{"formula": "ordered Hf₀.₅Zr₀.₅O₂", "sg": "Pc", "case": "Ti_Hf–C_O pair, polar orthorhombic phase, Hf and Zr in alternate (001) planes, charge +1, spin 1/2, on the O site with 2 Hf and 1 Zr at a mean 2.11 Å, about C1 symmetry, nucleus: O with 1 Ti at 1.96 Å, 2 Zr at 2.14 to 2.28 Å and 1 Hf at 2.26 Å, 2.65 Å from the atom with the most spin", "xc": "PBEsol on HSE06 geometries", "remark": "this charge is never the stable one", "isotropic ¹⁷O hyperfine coupling a [MHz]": -9.54, "axial ¹⁷O hyperfine coupling b (A∥ = a + 2b) [MHz]": -4.04, "quadrupole coupling eQVzz/h of ¹⁷O [MHz]": -0.82, "net spin on the atom (in its Voronoi cell) [electrons]": 0.027}
{"formula": "o-HfO₂", "sg": "Pca2₁", "case": "V_O–C_O pair, charge +1, spin 1/2, on the O site with 4 Hf at a mean 2.18 Å and the O site with 4 Hf at a mean 2.18 Å, about C1 symmetry, nucleus: O with 3 Hf at 2.02 to 2.21 Å, 2.51 Å from the atom with the most spin", "xc": "PBEsol on HSE06 geometries", "remark": "this charge is never the stable one; the electron may be partly the host's own", "isotropic ¹⁷O hyperfine coupling a [MHz]": -35.8, "axial ¹⁷O hyperfine coupling b (A∥ = a + 2b) [MHz]": -13.5, "quadrupole coupling eQVzz/h of ¹⁷O [MHz]": 1.76, "net spin on the atom (in its Voronoi cell) [electrons]": 0.090}
{"formula": "alpha-Al2O3", "sg": "R-3c", "case": "Ca on Al's site next to Ga on Al's site, charge 0, spin 1/2, about C1 symmetry, nucleus: O with 2 Al at 1.87 to 1.93 Å, 1 Ga at 1.93 Å and 1 Ca at 2.15 Å, 2.18 Å from the atom with the most spin", "xc": "r2SCAN on HSE06 geometries", "remark": "in a test radical the isotropic part was over 25% off the all-electron value", "isotropic ¹⁷O hyperfine coupling a [MHz]": -71.6, "axial ¹⁷O hyperfine coupling b (A∥ = a + 2b) [MHz]": -58.6}
{"formula": "monoclinic ZrO₂", "case": "Pd_Zr center, charge +2, spin 1, about C1 symmetry, nucleus: O with 3 Zr at 2.17 to 2.25 Å, 2.61 Å from the atom with the most spin", "xc": "HSE", "remark": "a lower, rearranged state exists", "isotropic ¹⁷O hyperfine coupling a [MHz]": -24.2, "axial ¹⁷O hyperfine coupling b (A∥ = a + 2b) [MHz]": -61.7, "quadrupole coupling eQVzz/h of ¹⁷O [MHz]": -13.6, "field-gradient asymmetry η": 0.03, "net spin on the atom (in its Voronoi cell) [electrons]": 0.812, "net s spin on the atom (in its PAW sphere) [electrons]": 0.012}